First-principles data

InP(110) slab, initially bare, with N surface coverage of 2.7 atoms per square nanometre, reaction N(g) → N(surface), 1.47 nm^2 surface supercell by rev-vdW-DF2//r2SCAN+rVV10 (remark: r2SCAN+rVV10 missed its lab check on metals; a rebuilt layer, which a real surface needn't reach) => mean reaction energy (from zero up to this coverage) -5.05 eV
Ge(110) with 1 ML on-top H (one per top Ge) and 1.5 O/nm² adsorbed, reaction 1/2 O2(g) → O(surface), 1.36 nm^2 surface supercell by RPBE//r2SCAN+rVV10 (remark: r2SCAN+rVV10 missed its lab check on metals) => mean reaction energy (from zero up to this coverage) -2.34 eV, mean reaction energy (from 0.7 per nm² up to this coverage) -2.41 eV